Calculations on EtOH adsorbed on Ge(100)-(2×1), with one SH and one H on each dimer, and every SH on the same side of the row (coverage 0.78 per nm², intact) with r2SCAN+rVV10 yield an adsorption-induced deformation energy of the surface of 0.05 eV, an E_def(adsorbate) of 0.02 eV, an interaction energy of the deformed adsorbate and surface of -0.63 eV and a nonlocal correlation contribution to the adsorption energy (dispersion) of -0.22 eV. With PBE0-D3(BJ) on r2SCAN+rVV10 geometries, we obtain for the reaction Hf-O + NH3 → Hf-NH2 + H-O of one molecule with one Hf-O bond in amorphous HfAl2O5 (at one 1.95 Å bond picked for a low transition state, with the attacked Hf bonded to 6 O, and the leaving O to 1 Al and 1 Hf at an angle of 161° to the bond) (remark: a learned potential made the glass; the attacked bond doesn't fully break) a calculated gamma-point energy gap of the simulation cell at the TS geometry of 6.39 eV and a calculated Eg(Γ) of the product cell of 6.47 eV. Calculations on an O atom (bonded to 1 In, 1 Ga and 2 Zn; to 1 In and 3 Zn without the defect; 3.34 Å from the defect) at an O vacancy (charge +2; the missing O was bonded to 4 Zn; nearest metals Zn at 2.0 Å, Zn at 2.1 Å, Zn at 2.1 Å, Zn at 2.3 Å and Ga at 3.3 Å) in amorphous In-Ga-Zn-O (In:Ga:Zn = 5:1:6) with r²SCAN (remark: such values missed their lab check; a learned potential made the glass; the sign means little, as η is near 1) yield an electric quadrupole coupling constant C_Q of the O-17 nucleus of 2.38 MHz and an EFG asymmetry parameter η of 0.92. With r²SCAN, we obtain for Si on C's site next to Si on C's site in 4H-SiC in P63mc (4H polytype, charge +2, Cs symmetry, local vibrational mode: the highest of 3, in a phonon gap) (remark: its lab check passed, but had no case like this) an isotopic shift Δν in the harmonic approximation (³⁰Si relative to ²⁸Si at the Si atom of the defect) of -3.9 cm-1. With rev-vdW-DF2, we obtain for the reaction Ru(CH2CHCHCH2)(PhEt)* → Ru(CH2CHCHCH)(PhEt)* + H* on Ru(0001) precovered with 7.5 NH per nm² (1.59 nm² cell, PhEt: ethylbenzene) (remark: this method missed its lab check on clean surfaces' barriers; an adsorbate's ring lies on the surface, and has nearly left its metal; the layer has a lower arrangement that the search missed; the barrier may be far too high, as the path may not begin at the reactant's lowest pose) a forward barrier Ea,fwd, referenced to the adsorbed reactant of 1.17 eV. With LAK on r2SCAN geometries, we obtain for GaP (F-43m) with Si on 3.12% of the Ga sites (7.7×10²⁰ cm⁻³) (periodic array of neutral dopants, at the undoped r2SCAN lattice, no spin-orbit coupling) (remark: the same calculation in HSE06 missed its lab check; the sampled k-points may miss some valleys) a Fermi energy referenced to the VBM of 2.389 eV, an optical (conductivity) effective mass of electrons of 0.470 m0 and an intraband plasma frequency of 1.50 eV. With ωB97M-V//ωB97X-D3(BJ), we obtain for the gas-phase dissociation VEt4⁺ (rearranged) → VEt3 + C2H5⁺ (remark: not checked against measurements) a reaction energy for dissociation at 0 K of 4.39 eV. Calculations on the band of the antisymmetric N-C stretch of CH3 bonded to N (mixed with the rock of CH3 bonded to N; one mode per cell) at the reacting site after the step SiMe3(NMe2) → SiMe3* + NMe2* on uncovered (110) face of molybdenum (slab model with a cell area of 1.1 nm²) with GGA-PBEsol (remark: such values missed their lab check in r2SCAN+rVV10; the product may have lower forms) yield a harmonic vibrational frequency of 1104 cm-1. With r2SCAN with a full core hole, we obtain for an O atom (neighbours In at 2.02 Å (which has 4 O), In at 2.12 Å (6 O), In at 2.18 Å (6 O)) in indium zinc oxide (amorphous, 5 In per 1 Zn) (defect-free quenched configuration #1, spectral broadening 1 eV, measured ZnO peak used as the energy calibration standard) (remark: not checked against measurements; a learned potential made the glass) an O K-edge XANES peak height (absolute cross section, peak 1 of 2) of 0.89 Mb and an oxygen K-edge photoabsorption cross section at peak 2 of 2 of 0.80 Mb. Calculations on Br migration by the interstitial mechanism in Ti5Si3 in P63/mcm (in the fastest direction, along [001], under 1 bar of Br2, as if the solution stayed dilute and no compound formed) with r2SCAN + harmonic transition-state theory (remark: not checked against measurements; one saddle of the network is mostly a move of host atoms, with an assumed prefactor) yield a log10 permeability in atoms/(m·s) at 100 °C of -18.9, a log10 permeability in atoms/(m·s) at 400 °C of -3.2 and a log10 permeability in atoms/(m·s) at 800 °C of 4.2. Calculations on an isolated Ti adatom at the B-type step (triangular microfacet) on Os(0001) with RPBE (remark: the same calculation in r2SCAN+rVV10 missed its lab check on barriers) yield an activation energy for adatom hopping on the upper terrace of 0.397 eV, an energy barrier for hops parallel to the step, at its lower edge of 0.338 eV, an activation energy for hopping down over the step edge, starting at the upper edge of 0.760 eV, a step-edge (Ehrlich–Schwoebel) barrier for interlayer hopping, descent saddle minus terrace saddle of 0.556 eV, a step-down diffusion barrier via atomic exchange, relative to the upper-edge site of 1.270 eV and an ESB for descent by exchange (descent transition state relative to terrace transition state) of 1.066 eV. With HSE06 on r2SCAN geometries, we obtain for a Ga atom (bonded to 5 O; 3.39 Å from the defect) at interstitial H (charge -1; as H on metal; nearest metals Ga at 1.5 Å, Ga at 2.6 Å, Ga at 2.6 Å, Ga at 2.7 Å and Ga at 3.4 Å) in amorphous-phase Ga2O3 (remark: such values missed their lab check; a learned potential made the glass; usually not the lowest form at this charge) a C_Q(⁷¹Ga) of -28.1 MHz. Calculations on the Al_Si-Mg_Si complex in α-quartz silicon dioxide in P3_221 (lowest-energy structure taken separately for each charge) with DD-r2SCAN (remark: the pair may not be bound; the supercell may bias an open shell's anisotropy; not checked against measurements) yield an algebraically smallest eigenvalue of Pij, the elastic dipole tensor, in the -2 charge state with EF at the valence-band edge (positive if the crystal expands) of 2.2 eV, a second-largest principal value of the elastic dipole tensor Pij at q = -2 with the Fermi level at the valence band edge (positive sign for expansion) of 4.2 eV and a maximum eigenvalue of the elastic dipole tensor Pij for q = -2 and EF = E_VBM (positive = expansive) of 9.6 eV. With r2SCAN+rVV10, we obtain for a Ti atom (in Cl2Ti; bonded to 2 Cl, and to 4 Rh of the surface) of the adsorbed product of the step TiCl3* → TiCl2* + Cl* (earlier: TiCl4 dissociates at its bond to Cl) on uncovered (111) face of rhodium (surface coverage 1.01 nm⁻²) (remark: the product may have lower forms) an interatomic distance between bonded Ti and Cl atoms of 2.32 angstrom, a d_min(Ti_ads–Rh_surf) of 2.28 angstrom, a distance from Ti to the farthest surface Rh atom bonded to it of 2.97 angstrom and a z coordinate relative to the highest non-hydrogen atom of the slab without adsorbate of 1.8 angstrom. With r²SCAN, we obtain for a Ga atom (bonded to 4 O; 3.88 Å from the defect) at interstitial H (charge -1; as H on metal; nearest metals Zn at 1.7 Å, Zn at 1.7 Å, Ga at 3.1 Å, Ga at 3.2 Å and Ga at 3.4 Å) in gallium zinc oxide (amorphous, 1 Ga per 1 Zn) (remark: not checked against measurements; a learned potential made the glass; usually not the lowest form at this charge; without the cell's charged background, about 0.2 eV higher per unit of positive charge; with the core hole its sign may differ) an initial-state gallium 1s core-electron binding energy minus its mean value in the film without defects of 0.08 eV and an initial-state ΔBE(Ga 1s) vs. the same atom without the defect of -0.12 eV. Calculations on Zn at the Σ5 (310)[001] symmetric tilt grain boundary in fcc Ir (substituting for Ir, 4.28 solute atoms per nm²) with LAK + Landauer transport (remark: the same calculation in r2SCAN missed its lab check on pure metals' clean boundaries; the solute changed the boundary's structure; may not be converged) yield an added area-specific resistance vs. the undoped boundary of -0.057 fΩ m², an AR of 0.763 fΩ m², a mean electron reflectance of 60.6 % and a Landauer conductance per unit cross-sectional area of 0.7945 ×10¹⁵ S/m². With r²SCAN, we obtain for monolayer AlInS2Se in the α-In2Se3 structure (bottom to top: S-Al-Se-In-S) (reversed form (fourfold metal above) on the polar form's lattice, polar form being the one with its fourfold metal below) (remark: not checked against measurements) an energy measured from that of the polar configuration of 153.00 meV per 5-atom cell and a step in the planar-averaged electrostatic potential, upper vacuum minus lower of 1.565 V. Calculations on gaseous TePhCl (name: chloro(phenyl)tellurium) with binary-encounter-Bethe (BEB) theory on G0W0 levels//ωB97X-D3(BJ) (remark: not checked against measurements) yield a kiz (Maxwellian, Te = 2 eV) of 1.1e-15 m³/s, a kiz (Maxwellian, Te = 3 eV) of 7.3e-15 m³/s, a kiz (Maxwellian, Te = 5 eV) of 4e-14 m³/s and a kiz (Maxwellian, Te = 10 eV) of 1.8e-13 m³/s. With HSE06, we obtain for a W_Al center in GaAlSb2 (gallium aluminum antimonide) in P-4m2 (ordered phase of the alloy) a ZPL (h⁺ capture at q = 0) of 0.61 eV, a reorganization energy for hole capture by the q = 0 defect of 0.06 eV, an emission maximum assuming radiative hole capture by a center of charge 0 of 0.54 eV and a photoluminescence linewidth at 300 K for recombination of a valence-band hole with the defect in charge state 0 of 0.14 eV. With r2SCAN+rVV10, we obtain for the reaction HI(g) → I(surface) + 1/2 H2(g) on niobium (110) surface, bare before adsorption, with 3.3 × 10¹⁴ I atoms/cm² adsorbed (in-plane supercell area: 0.92 nm2) (remark: this method missed its lab check) an integral reaction energy at this coverage, averaged from zero coverage of -3.20 eV. With HSE06-D3//r2SCAN+rVV10, we obtain for CoCp2 adsorbed on Si(110), with one H on each top Si atom (molecularly adsorbed at 0.80 per nm²) (remark: not checked against measurements) an Ead (negative values indicate attraction to the surface) of -0.44 eV. With DD-PBE0 on HSE06 geometries, we obtain for the Hf_Zr-O_i complex in monoclinic zirconium dioxide (charge -1, spin 1/2, about C1 symmetry, nucleus: Hf with 7 O at 2.05 to 2.26 Å, part of the defect, 3.23 Å from the atom with the most spin) (remark: this charge is never the stable one; the isotropic part lacks core polarization) a ¹⁷⁷Hf Fermi contact hyperfine interaction of -10.2 MHz and a ¹⁷⁷Hf anisotropic hyperfine parameter b (A∥ = a + 2b) of -0.37 MHz. With HSE06, we obtain for the Ga_Al-Zr_Al complex in α-aluminum oxide in R-3c (lowest-energy structure taken separately for each charge) (remark: not checked against measurements) an algebraically smallest eigenvalue of Pij, the elastic dipole tensor, in the -1 charge state with EF at the valence-band edge (positive if the crystal expands) of 22.9 eV, a second-largest principal value of the elastic dipole tensor Pij at q = -1 with the Fermi level at the valence band edge (positive sign for expansion) of 42.0 eV and a maximum eigenvalue of the elastic dipole tensor Pij for q = -1 and EF = E_VBM (positive = expansive) of 42.0 eV. With r2SCAN+rVV10, we obtain for the band of the rock of CH3 bonded to C (the higher in wavenumber of 2 such; 2 modes per cell) at the reacting site after the step Ru(dmbd)(CO)3 → Ru(dmbd)(CO)2* + CO (dmbd = 2,3-dimethylbutadiene) on β-Si3N4(0001) with 6.0 NH2 and 6.0 NH per nm² (1.5 nm² cell) (remark: the product may have lower forms) a weight of the assigned motion in the band of 68 %. Calculations on the reaction Al(CH3)3* → Al(CH3)2* + CH3* on Al-terminated RuAl(100) precovered with 13.0 F per nm² (1.07 nm² cell) with optB88-vdW//rev-vdW-DF2 (remark: this method puts whole depositions too far uphill; the surface itself rearranges; the layer rearranges into a higher form than its reference, and a lower one may exist) yield a reaction energy at infinite separation of the adsorbed species of -0.92 eV. With r2SCAN+rVV10, we obtain for hexafluorobutadiene adsorbed on hydroxylated monoclinic HfO2(001), with 7.6 bridging OH per nm² (molecularly adsorbed at 0.95 per nm²) (remark: not checked against measurements; at best metastable, as a reacted form is lower in r2SCAN+rVV10) an Ead (negative values indicate attraction to the surface) of -0.79 eV. With HSE06 on r2SCAN geometries, we obtain for GaP:C (F-43m, N_C = 7.7×10²⁰ cm⁻³, 3.12% of P sites) (periodic dopants in the neutral charge state, lattice vectors of the r2SCAN-relaxed undoped host, spin-orbit effects omitted) (remark: this method missed its lab check) a rigid-band optical mass of the undoped host at the same hole density of 0.451 m0 and an unscreened plasma energy of the undoped host in the rigid-band approximation at the same hole concentration of 1.54 eV. Calculations on H diffusion in bulk hcp Ti with r²SCAN (remark: this method missed its lab check) yield an energy difference between substitutional H and the most stable state of H there of 2.06 eV and an excess energy of H on an interstitial site over the most favorable H configuration there of 0.00 eV. Calculations on Pt on Al's site in zinc-blende AlP in F-43m (with the pure elements as reservoirs) with r2SCAN with HSE06 band edges (remark: not checked against measurements) yield a defect formation energy at mid-gap of 2.64 eV and a most stable charge state with the Fermi level at midgap of 0.00 e. Calculations on an O atom (bonded to 2 In and 1 Zn; 3.66 Å from the defect) at an O vacancy with one H 3.6 Å away (charge -1; as H on metal; the missing O was bonded to 2 In and 1 Ga; the metals nearest to the vacant site are Zn at 1.5 Å, In at 1.9 Å, Zn at 2.1 Å, Zn at 2.6 Å and Ga at 3.0 Å) in amorphous InGaZnO4 (cooled at 270 K/ps) with r²SCAN (remark: not checked against measurements; a learned potential made the glass; metals trap two of the electrons, and in HSE06 such forms are almost never as stable as charge +1; includes a lasting rearrangement of the glass; without the cell's charged background, about 0.2 eV higher per unit of positive charge; with the core hole its sign may differ) yield an initial-state oxygen 1s core-electron binding energy minus its mean value in the film without defects of -0.04 eV and an initial-state ΔBE(O 1s) vs. the same atom without the defect of -0.02 eV. With HSE06, we obtain for the Fe_Ga-Li_Ga complex in α-gallium(III) nitride (lowest-energy structure taken separately for each charge) (remark: not checked against measurements) an algebraically smallest eigenvalue of Pij, the elastic dipole tensor, in the -2 charge state with EF at the valence-band edge (positive if the crystal expands) of 2.1 eV, a second-largest principal value of the elastic dipole tensor Pij at q = -2 with the Fermi level at the valence band edge (positive sign for expansion) of 2.6 eV and a maximum eigenvalue of the elastic dipole tensor Pij for q = -2 and EF = E_VBM (positive = expansive) of 4.9 eV. With r2SCAN ΔSCF on r2SCAN+rVV10 geometries, we obtain for a C atom (bonded to 3 F and C; one of 2 alike) of intact adsorbed hexafluoroacetylacetone (enol) on clean (10-10)-oriented AlN surface (surface coverage 1.08 nm⁻²) (remark: not checked against measurements; at best metastable, as a reacted form is lower; less sure, as electrons probably drifted into a level that the hole pulls down) a core-level C 1s binding-energy shift relative to C bonded to 3 F and C in gaseous Hhfac, a mean over 2 such atoms of -1.53 eV and a final-state (screening) part of the C 1s shift (relative to C bonded to 3 F and C in gaseous Hhfac, a mean over 2 such atoms) of -1.72 eV.